Computed values

We ran r2SCAN on Si-site V at the 30° C-core Shockley partial in cubic carborundum (F-43m) (Burgers vector 1/6⟨112⟩, line along ⟨110⟩, glide plane (111), core structure: glide set, with its core atoms paired along the line, one defect per 12.3 Å of line) (remark: this method missed its lab check in Si) and found that its binding energy to the dislocation (positive if they attract, Fermi level at mid-gap, charge 0 at the core and +1 in the bulk) is 0.57 eV, its binding energy to the dislocation (positive if they attract, charge +1) is 0.43 eV and its binding energy to the dislocation (positive if they attract, charge 0) is 0.78 eV.